Calculated properties

ordered Zn₀.₅Cd₀.₅Ni₂O₄ (F4̄3m) by DFT (PBEsol) (remark: doubtful: the cell and its end members may not have kept one structure) -> mixing energy relative to ZnNi₂O₄ and CdNi₂O₄ in the Fd3̄m structure 12.61 meV atom⁻¹